Compound	Functional	Remark	C-Si distance in the transition state (breaking bond) [Å]	Magnitude of the transition state's imaginary frequency (rigid slab) [cm-1]	Net Bader charge on the adsorbate in the transition state [e]	Zero-point correction to the forward barrier [eV]
reaction SiI3CH3* → CH3* + SiI3* on Mo/Si-terminated tetragonal MoSi2(110)	rev-vdW-DF2	a much lower path may exist	2.53	396	-0.69	-0.10